formula  space group  system  functional  electronic density of states near the Fermi level (within about 0.2 eV) [states/eV per atom]  strain-induced change in total energy [meV/atom]  σ_uniaxial (tensile > 0) [GPa]
Al3CuNi2  P4mm, no. 99  +1.6% uniaxial strain along [001]  GGA-PBEsol  0.348  1.335  2.223